First-principles data

Task: estimate the r2SCAN+rVV10 result for orthorhombic AuF in Pnma (for T = 600 K).
Answer: κ-weighted median phonon group velocity for transport along the most conductive direction 1.8 km s⁻¹ and median τ of heat-carrying phonons along the κ_max direction 4.8 ps

Task: estimate the r2SCAN+rVV10 result for orthorhombic AlOCl in Pmmn (for T = 600 K).
Answer: κ-weighted median phonon group velocity for transport along the most conductive direction 4.5 km s⁻¹ and median τ of heat-carrying phonons along the κ_max direction 8.9 ps

Q: What does r2SCAN+U give for CoPtIrO6 in P-31c (at 300 K)?
A: The κ-weighted median phonon group velocity for transport along the most conductive direction is 1.9 km s⁻¹ and the median τ of heat-carrying phonons along the κ_max direction is 13 ps.

Task: estimate the r2SCAN result for orthorhombic CeCrS₃ in Pnma (for T = 600 K).
Answer: κ-weighted median phonon group velocity for transport along the most conductive direction 1.9 km s⁻¹ and median τ of heat-carrying phonons along the κ_max direction 2.9 ps

Task: estimate the r2SCAN result for tetragonal Y₂BiO₂ in I4/mmm (for T = 300 K).
Answer: median group speed of heat-carrying modes in the direction of poorest heat conduction 1.7 km s⁻¹ and median lifetime of the phonons responsible for heat conduction along the hardest heat-flow direction 22 ps

Task: estimate the r2SCAN result for tetragonal BaAlGeF in P4/nmm (for T = 300 K).
Answer: κ-weighted median phonon group velocity for transport along the most conductive direction 1.5 km s⁻¹ and median τ of heat-carrying phonons along the κ_max direction 9.0 ps

Q: What does r2SCAN give for ZrCuSiAs-type LaZnAsO in P4/nmm (at 300 K)?
A: The median group speed of heat-carrying modes in the direction of poorest heat conduction is 1.8 km s⁻¹ and the median lifetime of the phonons responsible for heat conduction along the hardest heat-flow direction is 42 ps.

Q: What does r2SCAN+rVV10 give for orthorhombic AgSbS₂ in Pnma (for T = 300 K)?
A: The median group speed of heat-carrying modes in the direction of poorest heat conduction is 1.0 km s⁻¹ and the median lifetime of the phonons responsible for heat conduction along the hardest heat-flow direction is 5.6 ps.